Q: What does ωB97M-V//r2SCAN+rVV10 give for the etch step (*O)2SiF2 + HF(g) → (*O)SiF3 + *OH (HF breaking the Si-O back bond, with a neighbouring group of the surface as the proton's relay; once the site has reacted with 1 HF) on α-cristobalite SiO2(101) with 4.9 single silanols per nm² (1.63 nm² cell) (remark: r2SCAN+rVV10 missed its lab check on barriers)?
A: The activation energy from the adsorbed state is 1.65 eV, the E_TS − E_separated reactants is 1.12 eV and the activation barrier in the reverse direction is 1.53 eV.